First-principles data

Task: estimate the transition-state theory on optB88-vdW//r2SCAN+rVV10 (no better than guessing on published processes) result for the initial uptake of (diisopropylamino)silane after the inhibitor (dimethylamino)trimethylsilane (100 Pa; a full layer wherever it stays) on bare Ru(0001) versus amorphous Si<sub>3</sub>N<sub>4</sub> with 4.3 NH<sub>2</sub> and 4.3 NH per nm² (precursor at 10 Pa) (remark: r2SCAN+rVV10 missed its lab check on sticking probabilities; first steps on ideal surfaces, not a film's selectivity; one patch of a glass that a learned potential made; the slab has a lower form; this approach missed its lab check on selectivity; uptake on Ru(0001) may be too high; uptake on Si3N4 may be too low).
Answer: log10 of the uptake rate ratio of Ru(0001) to Si<sub>3</sub>N<sub>4</sub> at 150 °C 11.4, log10 of the uptake rate ratio of Ru(0001) to Si<sub>3</sub>N<sub>4</sub> at 250 °C 10.4 and log10 of the uptake rate ratio of Ru(0001) to Si<sub>3</sub>N<sub>4</sub> at 350 °C 9.8